We ran WC on tetragonal Ti<sub>3</sub>Ni<sub>2</sub>Ga [P4/mmm, #123] and found that its mean density of states in a window of roughly ±0.4 eV centred on E<sub>F</sub> is 1.070 states/eV per atom.
We ran LDA on orthorhombic CrGe<sub>2</sub> [Fmmm, #69] and found that its mean density of states in a window of roughly ±0.4 eV centred on E<sub>F</sub> is 0.381 states/eV per atom and its ω<sub>max</sub>(Γ) of the simulation cell is 297.9 cm⁻¹.
When tetragonal FeIr<sub>3</sub> [P4/mmm, #123] is calculated with AM05, the mean density of states in a window of roughly ±0.4 eV centred on E<sub>F</sub> is 1.101 states/eV per atom and the largest atomic spin magnetic moment is 2.267 Bohr magnetons.
We ran GGA-PBEsol on monoclinic Mo<sub>2</sub>WRu<sub>3</sub>Ni<sub>6</sub> [C2/m, #12] (under biaxial strain of -3.6% in the (001) plane) and found that its mean density of states in a window of roughly ±0.4 eV centred on E<sub>F</sub> is 0.852 states/eV per atom, its ΔE vs. the undeformed cell is 63.59 meV/atom and its mean biaxial stress (tension positive) is -24.57 GPa.
When orthorhombic Cu<sub>3</sub>SbTe<sub>2</sub>S<sub>2</sub> [Cmm2, #35] is calculated with HISS, the mean density of states in a window of roughly ±0.4 eV centred on E<sub>F</sub> is 0.105 states/eV per atom and the ω<sub>max</sub>(Γ) of the simulation cell is 314.6 cm⁻¹.
We ran PBEsol+SOC on cubic Cu<sub>3</sub>ZnO<sub>4</sub> [P-43m, #215] and found that its mean density of states in a window of roughly ±0.4 eV centred on E<sub>F</sub> is 0.936 states/eV per atom.
We ran r²SCAN on tetragonal Ti<sub>2</sub>Mn<sub>2</sub>Al<sub>3</sub>Ga [I4mm, #107] and found that its mean density of states in a window of roughly ±0.4 eV centred on E<sub>F</sub> is 0.657 states/eV per atom, its near-E<sub>F</sub> spin polarization is -21.49 % and its largest atomic spin magnetic moment is 3.322 Bohr magnetons.
We ran r2SCAN+D3(BJ)-ATM on rhombohedral Ca<sub>2</sub>PtGaO<sub>6</sub> [R-3, #148] and found that its mean density of states in a window of roughly ±0.4 eV centred on E<sub>F</sub> is 0.464 states/eV per atom.